compound	symmetry	system	method	remark	result
gaseous SiI	-	-	ωB97M-V//PBE0-D3(BJ)	-	ground-state spin multiplicity 2
a-InGaZnO4 with OH coverage of 6.9 nm⁻²	-	surface O atom (bonded to H and 2 Zn; accepting an H bond from O, donating an H bond to S; 0.7 Å below the adsorbate-free surface's top heavy atom) beside reacted H2S (split into SH (on Zn) and H (on O)), coverage 0.86 per nm²	HSE06 ΔSCF on r²SCAN+rVV10 geometries	its lab check passed, but had no case like this; one small patch, and a learned potential made the glass; the surface is metastable, as it has a lower form; other products may be lower	core-level O 1s binding energy (from the vacuum level of the adsorbate-free surface, calibrated to one measured line) 536.23 eV; core-level O 1s binding-energy shift (relative to the substrate's own line) 1.70 eV
gas-phase reaction IrCp(C2H4)2 → IrCp(C2H4) + C2H4	-	-	a collision-limit estimate on PBE0-D3(BJ)	not checked against measurements	log10 of an upper bound on the high-pressure rate constant in s⁻¹ (200 °C) -4.3; log10 of an upper bound on the high-pressure rate constant in s⁻¹ (300 °C) -0.3; log10 of an upper bound on the high-pressure rate constant in s⁻¹ (400 °C) 2.5
perovskite modification of SrTiO3	-	(001) film at -3% biaxial strain, space group I4cm, pseudocubic axes a ≤ b, single domain at 0 K and fixed strain	DFT (LDA)	the same calculation in r2SCAN+rVV10 missed its lab check; the cell is polar, so this may be a frozen ferroelectric's response; r2SCAN+rVV10 missed a lab check of how strain shifts anatase's soft mode; omits the quantum motion that keeps real SrTiO3 non-polar	polarization induced by 1 MV/cm (normal to the film, in the softer sense) 5.06 μC/cm²; energy density stored at 1 MV/cm (normal to the film, in the softer sense) 2.72 J/cm³
vacancy-compensated Ni-doped Hf0.5Zr0.5O2 (monoclinic, P21/c) with 6.25% Ni on cation sites and 3.12% vacancies on O sites	-	stress-free, one quasi-random Hf15Zr15Ni2O62 cell	r²SCAN+rVV10	not checked against measurements	computed band gap (counting any defect levels) 2.2 eV
α-quartz SiO2	-	(C_O–C_O) defect complex, charge +1, spin 1/2, about C1 symmetry, nucleus: O with 2 Si at 1.57 to 1.64 Å, 2.87 Å from the atom with the most spin	r²SCAN on HSE06 geometries	this charge is never the stable one; in a test radical the isotropic part was over 25% off the all-electron value	isotropic ¹⁷O hyperfine coupling a -6.67 MHz; axial ¹⁷O hyperfine coupling b (A∥ = a + 2b) -7.29 MHz
defect-pyrochlore BiAlO3	-	stress-free	DFT-PBEsol	not checked against measurements; the defect-pyrochlore cell's phonons weren't tested	energy relative to the perovskite phase 540.1 meV per formula unit
bare (100) face of TiN	-	reaction [Cl]* + Ru(EtCp)2 → EtCp* + [Cl]Ru(EtCp) (Ru(EtCp)2 = bis(ethylcyclopentadienyl)ruthenium) at a full inhibitor layer of dichlorodimethylsilane (bound by SiMe2Cl2 → SiC2H6Cl* + Cl*; 1.7 per nm²), less one molecule per cell,, 1.78 nm² cell	r²SCAN+rVV10	-	reacting Ru-Cl distance at the transition state 2.79 Å; reacting C-Ti distance at the transition state 2.57 Å; reacting Ru-C distance at the transition state (shortest of 5) 2.35 Å; reacting Ru-C distance at the transition state (longest of 5) 2.90 Å
gas-phase reaction Mo(OEt)6 + NH3 → Mo(NH2)(OEt)5 + EtOH	-	-	transition-state theory on r²SCAN-D4//PBE0-D3(BJ)	not checked against measurements; the barrier from the reactants' complex may be much higher	log10 of the rate per molecule in s⁻¹ under 100 Pa of the co-reactant (200 °C) -8.7; log10 of the rate per molecule in s⁻¹ under 100 Pa of the co-reactant (300 °C) -6.9; log10 of the rate per molecule in s⁻¹ under 100 Pa of the co-reactant (400 °C) -5.6
the reaction 4 RuSi(s) + Ru(Me-amd)2(CO)2(g) → Si3N4(s) + SiO2(s) + 5 Ru(s) + 11/2 C(s) + 9/2 CH4(g)	-	Me-amd: N,N'-dimethylacetamidinate	optB88-vdW//rev-vdW-DF2	this method missed its lab check, putting depositions too far uphill	electronic reaction energy -13.08 eV; reaction free energy with each gas at 1 bar (200 °C) -14.37 eV; reaction free energy with each gas at 1 bar (300 °C) -14.57 eV; reaction free energy with each gas at 1 bar (400 °C) -14.76 eV
gas-phase reaction ZnCl(OiPr) → Zn(OiPr) + Cl	-	-	PBE0-D3(BJ)	-	Zn-Cl distance to the leaving ligand in the reactant 2.068 Å; total Wiberg-Mayer bond order to the leaving ligand 0.51; relaxed force constant of the bond that breaks 266 N/m; Bader charge on the leaving ligand in the reactant -0.57 e; electronic dissociation energy to unrelaxed fragments 442 kJ/mol
reaction Mo(N(CH3)2)(NH)* → Mo(N(CH3)2)N* + H* on Mo/N-terminated β-Mo2N(001)	-	-	optB88-vdW//rev-vdW-DF2	the same calculation in rev-vdW-DF2 missed its lab check	activation barrier from the adsorbed reactant 1.28 eV
amorphous indium zinc oxide with an atomic In:Zn ratio of 1:1	-	O atom (bonded to 3 In and 1 Zn; 3.42 Å from the defect) at an O vacancy (charge +2; the missing O was bonded to 4 In; nearest metals In at 2.1 Å, In at 2.3 Å, In at 2.3 Å, In at 2.6 Å and Zn at 3.0 Å)	LAK on r²SCAN geometries	such values missed their lab check; a learned potential made the glass	quadrupole coupling C_Q of ¹⁷O -1.92 MHz
non-crystalline In–Ga–Zn oxide with [In]:[Ga]:[Zn] = 2:1:2	-	O vacancy (charge +1; the missing O was bonded to 1 In and 2 Ga; nearest metals Ga at 1.6 Å, Ga at 2.0 Å, In at 2.5 Å, Zn at 3.4 Å and Zn at 3.5 Å)	DFT-r2SCAN	not checked against measurements; a learned potential made the glass; the structure isn't a minimum in HSE06; it may ionize in a larger cell; this form is never the stable one in HSE06	standard deviation of the whole ESR pattern from In, Ga and H hyperfine splittings 109.2 mT; standard deviation of the whole ESR pattern from In, Ga and H hyperfine splittings (without the nucleus that adds most) 14.8 mT; participation ratio of the spin (as a share of a cell of about 160 atoms) 0.030
oxidation of the Ge–H bond in the SiGe cluster model Ge(GeH3)2(SiH3)–H by H2O2 in aqueous solution	-	3 further explicit waters, etchant at 1 mol/L, one-step oxidation	ωB97M-V/SMD//B3LYP-D4	this method missed its lab check; the change with temperature is unreliable; B3LYP-D4 and ωB97M-V disagree, so the saddle may be misplaced; probably too high, as this functional overestimates saddles with a long O-O bond; ωB97M-V's barriers for Ge and SiGe are far above those from measured etch rates	Gibbs energy barrier at 80 °C (largest rise from the reactants or any minimum reached first) 166.3 kJ/mol; log10 of the Eyring rate per bond in s⁻¹ (80 °C, 1 mol/L of etchant) -11.7
sapphire (Al2O3)	-	(C_Al–C_Al) defect complex, charge +2, Ci symmetry, local vibrational mode: the 5th highest of 6, mostly of atoms other than the defect's C and C	DFT-r2SCAN	its lab check passed, but had no case like this	isotope shift of the harmonic wavenumber (¹³C in place of ¹²C at both of the defect's C) -1.0 cm-1
Cl_i defect in amorphous In-Ga-Zn oxide, cation ratio In:Ga:Zn = 2:3:1	-	mean over sites, Fermi level at the conduction band minimum, against ½Cl2	DFT-r2SCAN	a learned potential made the glass; not checked against measurements	formation energy (charge -1) -0.72 eV
4H-SiC	P63mc	O on C's site, 4H polytype, charge +1, spin 1/2, on the hexagonal site of C, about Cs symmetry, nucleus: C with 4 Si at 1.88 to 1.89 Å, 4.59 Å from the atom with the most spin	r²SCAN on HSE06 geometries	in a test radical the isotropic part was over 25% off the all-electron value	isotropic ¹³C hyperfine coupling a 18.2 MHz; axial ¹³C hyperfine coupling b (A∥ = a + 2b) 1.66 MHz
rutile TiO2 with 1 Sn for Ti in 8 formula units	-	stress-free, space group C2/m, the ideal rutile cell's axes a ≤ b	DFT-PBEsol	the same calculation in PBEsol on the r2SCAN+rVV10 structure missed its lab check	optical permittivity along a 6.68; optical permittivity along b 6.68; optical permittivity along c 8.01
NO on the (001) face of fluorinated monoclinic HfO2 with 7.6 bridging F/nm²	-	coverage 0.95 per nm², intact	r²SCAN+rVV10	one of several forms of this termination; the surface is metastable, as it has a lower form	shortest bond from adsorbate N to surface Hf 2.47 Å; largest change in N-O bond length on adsorption -0.005 Å
Cu(111) (clean surface)	-	reaction SiH3(NSi2H6) → SiH3* + NSi2H6*, 0.88 nm² cell	r²SCAN+rVV10	not checked against measurements	reaction energy (from the separated reactants to the adsorbed products) -0.99 eV
clean Ge(111)-2×2 adatom surface	-	reaction Si2H6(g) → SiH3* + SiH3* (dissociative adsorption; SiH3 goes to the Ge adatom and SiH3 to the Ge rest atom) at an adatom and the nearest rest atom (bare Ge and bare Ge), 1.66 nm² cell	transition-state theory on rev-vdW-DF2//r²SCAN+rVV10	r2SCAN+rVV10 missed its lab check on barriers	log10 of the rate of crossing the barrier in s⁻¹ (from the gas at 1 Torr, per free site, 300 °C) -3.2; log10 of the rate of crossing the barrier in s⁻¹ (from the gas at 1 Torr, per free site, 400 °C) -2.3; log10 of the rate of crossing the barrier in s⁻¹ (from the gas at 1 Torr, per free site, 500 °C) -1.7; log10 of the rate constant of crossing the barrier in s⁻¹ (from the adsorbed state, 300 °C) 3.5; log10 of the rate constant of crossing the barrier in s⁻¹ (from the adsorbed state, 400 °C) 4.6; log10 of the rate constant of crossing the barrier in s⁻¹ (from the adsorbed state, 500 °C) 5.5
SiCl3OCH3* → CH3O* + SiCl3* on Si-terminated TaSi2(10-12)	-	-	RPBE//rev-vdW-DF2	not checked against measurements	reaction energy (each species adsorbed separately) -0.32 eV
MoOBr2* on Si-terminated t-MoSi2(112)	-	-	optB88-vdW//rev-vdW-DF2	the same calculation in rev-vdW-DF2 missed its lab check on binding energies; some starts fell apart, so it may be short-lived	harmonic free energy of adsorption at 10 Pa (200 °C) -2.65 eV; harmonic free energy of adsorption at 10 Pa (300 °C) -2.35 eV; harmonic free energy of adsorption at 10 Pa (400 °C) -2.05 eV
gaseous Ir(EtCp)(CO)2	-	-	ωB97M-V//PBE0-D3(BJ)	-	ground-state spin multiplicity 1
dissociative electron attachment to gas-phase SnF3(NH2) forming NH2⁻ and SnF3	-	-	r²SCAN-D4//ωB97X-D3(BJ)	not checked against measurements	thermochemical threshold energy at 0 K 2.32 eV
Ga-doped wurtzite Al0.67Sc0.33N with Ga on 16.7% of cation sites	-	(0001) film at 0% biaxial strain, one quasi-random Al24Sc16Ga8N48 cell, uniform polarization reversal through the layered hexagonal structure	DFT-PBEsol	the same calculation in r2SCAN+rVV10 missed its lab check; real films switch at far lower fields	intrinsic coercive field from the path's steepest slope (forward) 20.8 MV/cm; intrinsic coercive field from the path's steepest slope (backward) 20.8 MV/cm
rutile TiO2 with 1 Ti replaced by Al and 1 interstitial hydrogen in a supercell of 8 formula units	-	lowest arrangement found, (001) film at 0% biaxial strain, space group P1, the ideal rutile cell's axes a ≤ b	r²SCAN+rVV10	not checked against measurements	lattice constant a 4.521 Å; lattice constant b 4.637 Å; lattice constant c 2.942 Å; volume per formula unit 30.84 Å³; largest deviation of a cell angle from 90° 0.8 degrees
rutile SnO2	P42/mnm, #136	point defect N_O, in its lowest form at each charge	DFT-HSE06	not checked against measurements	transition level above valence band (0/-1) 2.49 eV; pressure coefficient of the transition level's height above the valence band (0/-1) 4 meV/GPa; pressure coefficient of the transition level's depth below the conduction band (0/-1) 52 meV/GPa
dissociative electron attachment to gas-phase SiClI yielding Cl⁻ and SiI	-	-	B2GP-PLYP-D3(BJ)//ωB97X-D3(BJ)	not checked against measurements	thermochemical threshold energy at 0 K 0.73 eV
W(110) (clean surface)	-	butanethiol adsorbed, 1.13 nm² cell	r²SCAN+rVV10	-	shortest distance from the molecule's S to the surface's W 2.42 Å; net Bader charge of the adsorbed molecule -0.22 e
cubic diamond (C)	-	point defect Gd_C, charge -1, no free-carrier scattering, 1e20 defects/cm³	r²SCAN + T-matrix and Boltzmann transport	this method missed its lab check on dopants that give free carriers	lattice thermal conductivity at 200 K 360 W/(m K); lattice thermal conductivity at 400 K 355 W/(m K); lattice thermal conductivity at 600 K 337 W/(m K)